First-principles data

GaAlBi2 [Pmc21], on the lattice of GaAlSb2 by DFT-r2SCAN -> average nearest-neighbour interatomic distance 2.662 Å, avg. NN distance at the Bi site (4 neighbors) 2.667 Å
In4Al2P5Sb [Pm], -4.5% uniaxial strain along [001], other dimensions held by DFT-PBEsol -> average nearest-neighbour interatomic distance 2.426 Å, min. Sb–1NN distance 2.586 Å, largest Sb–ligand distance in the first coordination shell 2.714 Å